Computed values

We ran rVV10 on V substituting for Sb (3-fold site) in stibnite Sb2S3 (Pnma) (1 in 16) and found that its calculated widest gap in the density of states around E$_F$ is 0.307 eV and its calculated HOMO-LUMO gap is 0.307 eV. In experiments on undoped Sb2S3 (orthorhombic, Pnma), the band gap is 1.7 eV (300 K).
We ran HSE06 on a (100)-oriented surface of lanthanum scandium germanide La$_2$ScGe$_2$ (No. 127) (film thickness 14.9 Å) and found that its DOS near E$_F$ (about ±0.2 eV) is 0.498 states/eV per atom.
When AgInTeSe (No. 24) is calculated with PBEsol, the mean atomic volume is 30.1 Å3/atom.
When a neutral P-on-B antisite (next to 4 P) in B6P3AsSb2 (Cm) (36-atom cell) is calculated with r2SCAN+SOC, the calculated widest gap in the density of states around E$_F$ is 0.310 eV and the calculated HOMO-LUMO gap is 0.000 eV.
We ran N12 on intermetallic Sr$_3$Mg$_2$Au$_3$Sn (No. 38) (remark: doubtful: it includes the strain energy of another functional's geometry) and found that its ΔE$_f$ is -0.51 eV per atom.
We ran PBEsol on the hafnium vanadium carbide Hf$_4$VC$_5$ (No. 166) and found that its DOS near E$_F$ (about ±0.4 eV) is 0.273 states/eV per atom.
When UAsTe (P4/nmm) is calculated with rVV10, the DOS near E$_F$ (about ±0.4 eV) is 1.590 states/eV per atom, the spin polarization around the Fermi energy is 80.28 % and the highest spin magnetic moment among all atomic sites is 2.098 Bohr magnetons. Experiment gives UAsTe (UGeTe type, I4/mmm) an ordered moment of 1.6 μB (for U).
We ran AM05 on InGa2NAs2 (Imm2) (remark: doubtful: it includes the strain energy of another functional's geometry) and found that its ΔE$_f$ is -0.08 eV per atom.